Calculated properties

According to Boltzmann equation in r²SCAN, hexagonal NaHg2O2I (P6222, No. 180) has a mean lattice thermal conductivity at 300 K by the Boltzmann equation in r2SCAN of 2.44 W/(m K). According to Boltzmann equation in r²SCAN+D4, trigonal La2GeBr2 (P-3m1, No. 164) (temperature: 300) has a mean lattice thermal conductivity at 300 K by the Boltzmann equation in r2SCAN of 4.02 W/(m K). According to Boltzmann equation in r²SCAN, BaLa2ZnO5 (I4/mcm) (temperature: 300, grain: 20) has a mean lattice thermal conductivity at 300 K by the Boltzmann equation in r2SCAN of 2.57 W/(m K), a lattice thermal conductivity in its worst direction at 300 K by the Boltzmann equation in r2SCAN of 2.44 W/(m K), a ratio of the best direction's lattice thermal conductivity to the worst's at 300 K by the Boltzmann equation in r2SCAN of 1.16, a mean width of the phonons, as a share of their frequency, at 300 K by the Boltzmann equation in r2SCAN of 3.5 %, a share of the lattice thermal conductivity that is tunnelling between modes at 300 K by the Boltzmann equation in r2SCAN of 18 % and a lattice thermal conductivity in r2SCAN at 300 K in grains of 20 nm of 1.6 W/(m K). At the Boltzmann equation in r²SCAN level, tetragonal LiRhF4 (I41md, No. 109) shows a mean lattice thermal conductivity at 300 K by the Boltzmann equation in r2SCAN of 5.25 W/(m K). According to Boltzmann equation in r²SCAN, orthorhombic Li2MgPdO3 (Pmmm, No. 47) (temperature: 300) has a mean lattice thermal conductivity at 300 K by the Boltzmann equation in r2SCAN of 12.03 W/(m K), a mean width of the phonons, as a share of their frequency, in r2SCAN at 300 K of 1.9 % and a share of the lattice thermal conductivity that is tunnelling between modes at 300 K by the Boltzmann equation in r2SCAN of 4 %. At the Boltzmann equation in r²SCAN+rVV10 level, trigonal CaBe2As2 (P-3m1, No. 164) (temperature: 300, grain: 50) shows a mean lattice thermal conductivity at 300 K by the Boltzmann equation in r2SCAN of 28.60 W/(m K), a lattice thermal conductivity in its worst direction at 300 K by the Boltzmann equation in r2SCAN of 17.39 W/(m K), a ratio of the best direction's lattice thermal conductivity to the worst's at 300 K by the Boltzmann equation in r2SCAN of 1.97, a mean width of the phonons, as a share of their frequency, at 300 K by the Boltzmann equation in r2SCAN of 0.6 %, a share of the lattice thermal conductivity that is tunnelling between modes at 300 K by the Boltzmann equation in r2SCAN of 0.0 % and a lattice thermal conductivity in r2SCAN with dispersion forces at 300 K in grains of 50 nm of 13.20 W/(m K). At the Boltzmann equation in r²SCAN level, cubic LiBeSb (F-43m, No. 216) (temperature: 300, grain: 50) shows a mean lattice thermal conductivity at 300 K by the Boltzmann equation in r2SCAN of 44.07 W/(m K) and a lattice thermal conductivity in r2SCAN at 300 K in grains of 50 nm of 10.0 W/(m K). According to Boltzmann equation in r²SCAN+D4, orthorhombic LuSCl (Pbcn, No. 60) (temperature: 300) has a mean lattice thermal conductivity at 300 K by the Boltzmann equation in r2SCAN of 5.23 W/(m K), a lattice thermal conductivity in its worst direction at 300 K by the Boltzmann equation in r2SCAN of 0.31 W/(m K), a ratio of the best direction's lattice thermal conductivity to the worst's at 300 K by the Boltzmann equation in r2SCAN of 25.45, a mean width of the phonons, as a share of their frequency, at 300 K by the Boltzmann equation in r2SCAN of 2.0 % and a share of the lattice thermal conductivity that is tunnelling between modes at 300 K by the Boltzmann equation in r2SCAN of 7 %. At the Boltzmann equation in r²SCAN level, rhombohedral Dy3BiGe3S12 (R3c, No. 161) (temperature: 300) shows a mean lattice thermal conductivity at 300 K by the Boltzmann equation in r2SCAN of 0.43 W/(m K), a lattice thermal conductivity in its worst direction at 300 K by the Boltzmann equation in r2SCAN of 0.35 W/(m K), a ratio of the best direction's lattice thermal conductivity to the worst's at 300 K by the Boltzmann equation in r2SCAN of 1.68, a mean width of the phonons, as a share of their frequency, in r2SCAN at 300 K of 4.3 % and a share of the lattice thermal conductivity that is tunnelling between modes in r2SCAN at 300 K of 52 %. At the Boltzmann equation in r²SCAN+rVV10 level, trigonal CaMg2As2 (P-3m1, No. 164) (temperature: 300, grain: 50) shows a mean lattice thermal conductivity at 300 K by the Boltzmann equation in r2SCAN of 7.42 W/(m K), a lattice thermal conductivity in its worst direction at 300 K by the Boltzmann equation in r2SCAN of 6.48 W/(m K), a ratio of the best direction's lattice thermal conductivity to the worst's at 300 K by the Boltzmann equation in r2SCAN of 1.22, a mean width of the phonons, as a share of their frequency, at 300 K by the Boltzmann equation in r2SCAN of 1.0 %, a share of the lattice thermal conductivity that is tunnelling between modes at 300 K by the Boltzmann equation in r2SCAN of 1 % and a lattice thermal conductivity in r2SCAN with dispersion forces at 300 K in grains of 50 nm of 4.2 W/(m K). At the Boltzmann equation in r²SCAN+rVV10 level, trigonal ZrIBr (P-3m1, No. 164) (temperature: 300) shows a mean lattice thermal conductivity at 300 K by the Boltzmann equation in r2SCAN of 10.52 W/(m K). At the Boltzmann equation in r²SCAN level, hexagonal GaRhO3 (P63/mmc, No. 194) (temperature: 300, grain: 20) shows a mean lattice thermal conductivity at 300 K by the Boltzmann equation in r2SCAN of 65.11 W/(m K) and a lattice thermal conductivity in r2SCAN at 300 K in grains of 20 nm of 13.7 W/(m K). At the Boltzmann equation in r²SCAN level, hexagonal Ca3Co(CN)3 (P63/m, No. 176) (temperature: 300) shows a mean lattice thermal conductivity at 300 K by the Boltzmann equation in r2SCAN of 1.94 W/(m K). At the Boltzmann equation in r²SCAN level, KAg3O2 (Ima2) (temperature: 300) shows a mean lattice thermal conductivity at 300 K by the Boltzmann equation in r2SCAN of 1.53 W/(m K). At the Boltzmann equation in r²SCAN level, trigonal LaGeAsO6 (P312, No. 149) (temperature: 300, grain: 20) shows a mean lattice thermal conductivity at 300 K by the Boltzmann equation in r2SCAN of 10.09 W/(m K), a lattice thermal conductivity in its worst direction at 300 K by the Boltzmann equation in r2SCAN of 7.69 W/(m K), a ratio of the best direction's lattice thermal conductivity to the worst's at 300 K by the Boltzmann equation in r2SCAN of 1.47, a mean width of the phonons, as a share of their frequency, at 300 K by the Boltzmann equation in r2SCAN of 1.2 %, a share of the lattice thermal conductivity that is tunnelling between modes at 300 K by the Boltzmann equation in r2SCAN of 3 % and a lattice thermal conductivity in r2SCAN at 300 K in grains of 20 nm of 4.7 W/(m K). According to Boltzmann equation in r²SCAN, trigonal CuTh3PO5 (P3m1, No. 156) (temperature: 300) has a mean lattice thermal conductivity at 300 K by the Boltzmann equation in r2SCAN of 7.20 W/(m K), a lattice thermal conductivity in r2SCAN at 300 K in the worst direction of 1.93 W/(m K), a ratio of the lattice thermal conductivity in r2SCAN at 300 K in the best direction to that in the worst of 5.1, a mean width of the phonons, as a share of their frequency, in r2SCAN at 300 K of 2.1 % and a share of the lattice thermal conductivity that is tunnelling between modes at 300 K by the Boltzmann equation in r2SCAN of 4 %.